Simulation summary

Calculations on potassium thallium neptunium oxide (KTl2Np3O12) in No. 166 with r2SCAN shifted to the HSE06 gap + spin-orbit coupling yield a theoretical E_onset − Eg of 0.28 eV, a direct absorption onset at α = 10 μm⁻¹ of 2.98 eV, an α_dir(589 nm) of 0.42 per μm and an ideal solar cell efficiency for a 0.5 μm thick absorber with direct absorption only of 16.6 %.
With r2SCAN shifted to the HSE06 gap, we obtain for GdCrON in No. 29 a theoretical E_onset − Eg of 0.19 eV, a direct absorption onset at α = 10 μm⁻¹ of 2.02 eV, an α_dir(589 nm) of 21 per μm and an ideal solar cell efficiency for a 0.5 μm thick absorber with direct absorption only of 23.4 %.